First-principles data

Sr2TaSnO6 (No. 123) | MACE-MPA-0 (machine-learned potential) | G_VRH 68.98 GPa | Young's modulus (Voigt–Reuss–Hill average) 165.9 GPa | single-crystal elastic constant C11 235.4 GPa | single-crystal elastic constant C12 40.11 GPa | single-crystal elastic constant C13 28.44 GPa | single-crystal elastic constant C33 179.8 GPa